Computed values

Formula & Space group & Functional & Electronic density of states at the Fermi level N(E$_F$) [per eV per atom] \\
\hline
MgZr3 & I4/mmm & r²SCAN & 0.79 \\
Mg$_6$CuIn & #139 & r²SCAN & 0.36 \\
Fe$_4$Al$_3$B$_2$ & #123 & r²SCAN & 0.30 \\
CoNi$_2$Ir$_8$ & #12 & r²SCAN & 0.94 \\
Sc$_5$Pt$_4$Si$_6$ & #71 & r²SCAN & 0.27 \\
SrPdInGa & #160 & r²SCAN & 0.54 \\
YTiSn & #129 & r²SCAN & 0.40 \\
Ti2GaC MAX phase & P63/mmc & r²SCAN & 0.31 \\
Ti$_3$Mn$_3$Ge$_2$Si & #189 & r²SCAN & 0.42 \\
ZrAt$_2$Cl & #63 & r²SCAN+rVV10 & 0.22 \\
Rh$_2$Ta$_9$S$_6$ & #189 & r²SCAN & 0.38 \\
ZrTi$_2$Ni$_3$PdAs$_4$ & #6 & r²SCAN & 0.19 \\